crystal, space group, case, theory, remark, result, measured
Hf2TiGe2, P4/mbm, -, SevenNet-l3i5 (machine-learned potential), -, elastic constant C44 57.91 GPa; Poisson's ratio (Hill average) 0.327; longitudinal speed of sound in a polycrystal 4.483 km/s; transverse speed of sound in a polycrystal 2.275 km/s; elastic Debye temperature 288.5 K, -
Ni12Pt2FeMn, No. 123, "neutral hydrogen interstitial (H_i), 32-atom cell", PBEsol, "doubtful: the average over energy may be far from the value at the Fermi level itself, and can even change the other way", spin polarisation near the Fermi level -37.85 %, -
Al3Co3NbTa, No. 99, -, HSE06, -, density of states within about 0.4 eV of the Fermi level 0.414 states/eV per atom; spin polarisation near the Fermi level 3.74 %; largest spin moment on one atom 2.199 μB, -
Zn12Nb2TiTa, No. 139, -, HSE06, doubtful: it includes the strain energy of another functional's geometry, formation energy -0.14 eV per atom, -
Au3Pd12Mo, No. 123, "neutral gold-on-palladium antisite defect (Au_Pd) (site 4 of 5), 32-atom cell", r²SCAN, -, density of states within about 0.4 eV of the Fermi level 0.988 states/eV per atom, -
Al4FeSc2Ge2, No. 139, -, r²SCAN, -, formation energy -0.54 eV per atom, -
PdCs2TeSe, No. 26, -, AM05, -, formation energy -0.81 eV per atom, -
Cs2NH5, Cm, -, BLYP+D3(BJ), doubtful: it relaxed to a cell whose proportions differ from the given one's by over 8%; without LO-TO splitting, highest zone-center phonon frequency 3154 cm⁻¹, -
SnFe5, No. 12, "(010) face, 8.2 Å film", r²SCAN, -, surface energy 1.83 J/m², -
Mg3VO4, Pm-3m, "neutral V-on-Mg antisite, 32-atom cell", r²SCAN, -, mean outward shift of the defect site's first shell of neighbours 0.040 Å; largest shift of a host atom 0.057 Å, -
copper zinc silicon sulfide, No. 7, "lead incorporated on the copper sublattice (Pb_Cu) (site 2 of 2), 1 in 8", HSE06, -, theoretical widest gap near the Fermi level 1.996 eV; theoretical gap between filled and empty levels 0.000 eV, "undoped Cu2ZnSiS4 (orthorhombic, wurtzite-derived, Pmn21): band gap = 3.25 eV"
ordered Mg0.5Zn0.5Ga2O4, No. 160, "cadmium incorporated on the gallium sublattice (Cd_Ga) (4-fold site), 1 in 16", LDA, -, theoretical widest gap near the Fermi level 2.388 eV; theoretical gap between filled and empty levels 0.000 eV, "undoped Mg0.5Zn0.5Ga2O4 (alloy, spinel, Fd-3m): optical gap = 4.75 eV (single crystal, pseudo-direct, optical absorption)"
AlIrBaO6, No. 149, "neutral native barium interstitial (Ba_i), 54-atom cell", r²SCAN, doubtful, net spin moment of the cell 13.93 μB; largest spin moment on one atom 1.000 μB, -
Ag2RbPS2Se2, No. 5, "neutral vacant sulfur site (Va_S), 32-atom cell", PBEsol, doubtful: the result may have an error that comes from the set-up or the analysis, mean outward shift of the defect site's first shell of neighbours -0.373 Å, -
Cd2Mg2CsAs3, No. 47, -, LDA, -, theoretical widest gap near the Fermi level 0.492 eV; theoretical gap between filled and empty levels 0.492 eV, -
FePd3, P63/mmc, "Ru substituting for Fe, 1 in 6", r²SCAN-L, doubtful: it includes the strain energy of another functional's geometry, substitution energy 0.98 eV, -
plutonium trichloride, -, "sulfur incorporated on the chlorine sublattice (S_Cl) (2-fold site) in a sheet, 1 in 24", PBEsol, -, net spin moment of the cell 39 μB; largest spin moment on one atom 4.622 μB, -
AlCuAuMn, No. 216, "(110) face, 4.3 Å film", r²SCAN, -, density of states within about 0.2 eV of the Fermi level 0.430 states/eV per atom; largest spin moment on one atom 4.238 μB, -
θ-aluminium oxide, No. 12, "chromium incorporated on the aluminum sublattice (Cr_Al) (6-fold site), 1 in 12", HSE06, -, theoretical widest gap near the Fermi level 5.577 eV; theoretical gap between filled and empty levels 5.577 eV; net spin moment of the cell 3 μB, "undoped Al2O3 (θ, C2/m): band gap = 7.4 eV"
Sr2CaP4, Fdd2, "(010) surface, 8.6 Å film", HSE06, -, surface energy 0.52 J/m², -
copper sulphate, No. 11, "freestanding sheet, 3 layers", PET-OMat-S+D3(BJ) (machine-learned potential), not the ground state, cleavage energy 0.31 J/m², -
Hf3N, No. 182, -, SevenNet-l3i5 (machine-learned potential), -, elastic constant C44 59.47 GPa; Poisson's ratio (Hill average) 0.313; longitudinal speed of sound in a polycrystal 3.958 km/s; transverse speed of sound in a polycrystal 2.066 km/s; elastic Debye temperature 265.6 K, -
Rh6WMg, No. 123, "calcium incorporated on the magnesium sublattice (Ca_Mg), 1 in 4", r²SCAN, -, lattice constant a 5.469 Å; lattice constant c 3.827 Å; mean distance from the doped site to its 12 nearest neighbours 2.805 Å; change in volume per atom 1.399 %, -
IrLi2I6, No. 162, -, r²SCAN+D3(BJ), -, density 5.724 g/cm³; mean distance to the nearest neighbour 2.730 Å; lattice constant a 7.077 Å; lattice constant c 6.470 Å; mean distance from I to its 3 nearest neighbours 2.822 Å, -